Computed values

GGA-PBEsol gives La2PbS4 (space group I-42d) (-0.8% biaxial strain in the (110) plane) a length of lattice vector a of 8.687 angstrom, a c lattice constant of 8.575 angstrom, a crystallographic density D_x of 6.296 g/cm3, an average nearest-neighbor distance of 2.887 angstrom, a shortest La nearest-neighbour distance of 2.870 angstrom and a largest La–ligand distance in the first coordination shell of 3.148 angstrom.
rev-vdW-DF2 gives Ge2Ni11Se4 (space group No. 99) ((001) in-plane biaxial strain of -1.2%) a calculated E_g of 0.00 eV.
GGA-PBEsol predicts that Li7O6V (space group No. 146) has a C13 of 62.70 GPa, a C33 of 171.2 GPa, a C44 of 72.54 GPa, a Voigt-Reuss-Hill Poisson ratio ν_VRH of 0.279, an aggregate compressional wave velocity V_P of 7.881 km s⁻¹ and a speed of sound (shear waves, polycrystal) of 4.365 km s⁻¹.
As measured, HfO2 (phase not stated) has a formation enthalpy of -273.6 kcal/mol, or -3.955 eV/atom (298.15 K, combustion calorimetry). GGA-PBE gives HfO2 (space group P42/nmc) (remark: doubtful: it includes the strain energy of another functional's geometry) a formation energy per atom of -3.50 eV per atom.
HSE03 gives a two-dimensional (2D) nanosheet of HfSe2SnTe2 (constrained to the HfTiSe2Te2 lattice) a calculated E_g of 0.00 eV.
MACE-MPA-0 (machine-learned potential) predicts that ordered Ga0.25Al0.75Sb (space group No. 25) (remark: doubtful: it relaxed to a cell whose proportions differ from the given one's by over 8%) has an atomic volume of 28.8 Å3/atom.
SevenNet-0+D3(BJ) (machine-learned potential) gives ordered Ge0.5Sn0.5O2 (space group No. 186) an atomic volume of 25.0 Å3/atom.
PW91 gives ordered ZnS0.5Se0.5 (space group No. 156) a direction-averaged hole mass m_h (harmonic mean) of 0.345 m₀.